[r2SCAN meta-GGA] gamma-Ni: DOS at E_F = 1.338 states/eV per atom, mean Fermi speed = 3.505 10⁵ m/s, spin polarization near the Fermi level = -78.59 %, largest atomic spin magnetic moment = 0.764 μB; vs experiment: ordered moment 0.6 μB (fcc, for Ni, 0 K, neutron diffraction)
[GGA-PBE] FeNi₂Co in P4/mmm: DOS at E_F = 0.758 states/eV per atom, mean Fermi speed = 3.256 10⁵ m/s, spin polarization near the Fermi level = -59.32 %, largest atomic spin magnetic moment = 2.772 μB
[BLYP] VN in P6₃mc, at 9 GPa: DOS at E_F = 0.507 states/eV per atom, mean Fermi speed = 2.325 10⁵ m/s, ΔH relative to the NaCl-type structure = 166.4 meV atom⁻¹
[PW91+SOC] TiN in Fm-3m, constrained to the ZrN lattice: DOS at E_F = 0.617 states/eV per atom, mean Fermi speed = 5.257 10⁵ m/s
[DFT-LDA] alpha-SnO, (001) plane strained biaxially by -1.5%: DOS at E_F = 0.027 states/eV per atom
[optB88-vdW] PtSeTe in P3m1: DOS at E_F = 0.338 states/eV per atom
[RPBE] AlAg in Pmmn, (010) plane strained biaxially by -1.2%: DOS at E_F = 0.245 states/eV per atom, mean in-plane stress (negative in compression) = -1.232 GPa
[RPBE] MnTe in Fm-3m, (111) plane strained biaxially by +1.5% (remark: not the ground state): DOS at E_F = 0.479 states/eV per atom, mean Fermi speed = 4.955 10⁵ m/s, spin polarization near the Fermi level = 13.06 %, largest atomic spin magnetic moment = 4.441 μB, energy relative to the unstrained structure = 2.504 meV atom⁻¹, mean in-plane stress (negative in compression) = 1.123 GPa; vs experiment: unstrained MnTe (NiAs type, P63/mmc): ordered moment 5 μB (for Mn)
[GGA-PBE] ZnCoFeSi in F-43m, at 3 GPa: DOS at E_F = 1.224 states/eV per atom, mean Fermi speed = 2.104 10⁵ m/s, spin polarization near the Fermi level = -69.89 %, largest atomic spin magnetic moment = 2.392 μB
[PW91] RuCoIr in P3m1 (remark: not the ground state): DOS at E_F = 1.210 states/eV per atom, mean Fermi speed = 4.126 10⁵ m/s, spin polarization near the Fermi level = -11.14 %, largest atomic spin magnetic moment = 1.239 μB
[DFT-LDA] GeSb in P4/mmm: DOS at E_F = 0.503 states/eV per atom, mean Fermi speed = 12.27 10⁵ m/s
[GGA-PBE] Mn₃NiTe₄ in C2/m: DOS at E_F = 0.470 states/eV per atom, spin polarization near the Fermi level = 42.09 %, largest atomic spin magnetic moment = 3.786 μB
[GGA-PBEsol] ordered Ta₀.₅Nb₀.₅P in P-6m2, at 3 GPa: DOS at E_F = 0.618 states/eV per atom, mean Fermi speed = 3.442 10⁵ m/s
[TPSS] WNb in I4₁/amd: DOS at E_F = 0.674 states/eV per atom
[r2SCAN meta-GGA] Al₂GaRu₂Pt in Cmmm: DOS at E_F = 0.202 states/eV per atom
[GGA-PBEsol] NbY in P-6m2: DOS at E_F = 1.173 states/eV per atom, mean Fermi speed = 2.866 10⁵ m/s, Hill-averaged shear modulus G_H = 21.31 GPa, Young's modulus (Voigt–Reuss–Hill average) = 59.13 GPa, C11 = 107.6 GPa, C12 = 81.82 GPa
[GGA-PBEsol] TaBi₂S₃ in P-3m1, at 1 GPa (remark: doubtful): DOS at E_F = 0.620 states/eV per atom
[GGA-PBEsol] Fe3Co2Ni2 in Cm: DOS at E_F = 1.064 states/eV per atom, spin polarization near the Fermi level = -65.99 %, largest atomic spin magnetic moment = 2.581 μB
[DFT-LDA] BaSiO₂S in P4/mmm, at 10 GPa: DOS at E_F = 0.080 states/eV per atom
[SCAN] Al₂Ti₄CO in P-3m1: DOS at E_F = 0.369 states/eV per atom
[r2SCAN meta-GGA] ZnGeN₂ in P-6m2 (remark: doubtful): DOS at E_F = 0.381 states/eV per atom
[GGA-PBEsol] TiSi₂ in Immm: DOS at E_F = 0.466 states/eV per atom, mean Fermi speed = 6.076 10⁵ m/s
[PBE+rVV10L] Cu in Fm-3m: DOS at E_F = 0.304 states/eV per atom, mean Fermi speed = 10.92 10⁵ m/s
[optB88-vdW] PtPdCo2Si4 in Pm, -1% uniaxial strain along [010]: DOS at E_F = 0.260 states/eV per atom
[r2SCAN meta-GGA] ZrNbCN in P4/mmm, -1.5% uniaxial deformation along [100], cell otherwise fixed: DOS at E_F = 0.341 states/eV per atom, mean Fermi speed = 8.166 10⁵ m/s
[GGA-PBE] TiWN₂ in P3m1, constrained to the WMoN₂ lattice: DOS at E_F = 0.529 states/eV per atom
[r²SCAN+rVV10] WReS₂Se₂ in P-6m2: DOS at E_F = 0.425 states/eV per atom
[GGA-PBE] Zn₂YSi₂ in P-3m1: DOS at E_F = 0.374 states/eV per atom
[GGA-PBE] AlZnCuSb₂ in Pmmm: DOS at E_F = 0.433 states/eV per atom
[GGA-PBEsol] SrCuNiAs2 in I-4m2, +1.5% uniaxial strain along [100]: DOS at E_F = 0.356 states/eV per atom, energy relative to the unstrained structure = 1.473 meV atom⁻¹, uniaxial normal stress (compression negative) = 1.828 GPa
[RPBE] Pd₃Ir in P-6m2: DOS at E_F = 1.767 states/eV per atom
[MS2] CdI2-type IrTe₂: DOS at E_F = 0.563 states/eV per atom, mean Fermi speed = 6.210 10⁵ m/s